DFT results

At the r²SCAN+rVV10 on r²SCAN geometries level, cleavage on the (0001) plane of carborundum (#186) (wurtzite, cleaved between planes 1.90 Å apart, Si-terminated on one face and C-terminated on the other) (remark: not checked against measurements) shows a maximum traction under rigid separation (estimated at the r2SCAN peak-traction opening) of 58.4 GPa.